DFT results

Q: What does HSE give for CuGaSeS (Cc)?
A: The frequency of the highest optical mode at Γ in the computed cell is 345.8 cm^-1 and the mixing enthalpy with respect to I-42d CuGaSe2 and I-42d CuGaS2 is 5.429 meV/atom.

Q: What does HSE give for Fe3Al2Pb (P-6m2)?
A: The softest optical mode frequency at q = 0 (negative if unstable) is 97.98 cm^-1.

Q: What does r²SCAN give for Co4AlIn2Ge (Pmmm) (+4.5% biaxial strain in the (001) plane, other dimensions held)?
A: The mean nearest-neighbour distance is 2.586 Å, the shortest Co nearest-neighbour distance is 2.501 Å and the d_max from Co to its first coordination shell is 3.176 Å.

Q: What does vdW-DF-C09 give for AlInGa4P4Sb2 (P1)?
A: The ΔHf is -0.25 eV atom⁻¹.

Task: estimate the rMS-RPBEl result for NaLiSe (P4/nmm).
Answer: electron effective mass m* 0.27 m_e

Q: What does r²SCAN give for Na3Sr3AsSb2 (P-62m)?
A: The softest optical mode frequency at q = 0 (negative if unstable) is 85.05 cm^-1, the orientationally averaged electronic relative permittivity εr,∞ is 7.698 and the static refractive index n(0) averaged over directions is 2.775.

Q: What does HSE give for Al3GaGeAs2Se (Cm)?
A: The frequency of the highest optical mode at Γ in the computed cell is 385.6 cm^-1 and the mixing enthalpy with respect to I-42m Ga4GeAs2Se and I-42m Al4GeAs2Se is 0.060 meV/atom.

Task: estimate the HSE result for Hf2Mo3Pt (R-3m) (keeping the Hf2Ta3Pt lattice).
Answer: softest optical mode frequency at q = 0 (negative if unstable) 53.27 cm^-1